Compound, Space group, System, Theory, Substitution energy [eV]
Ba₂SiS₄, Ama2, "aluminum-for-silicon substitution (Al(Si)), 1 of 4 replaced", MACE-MPA-0 (machine-learned potential), -0.57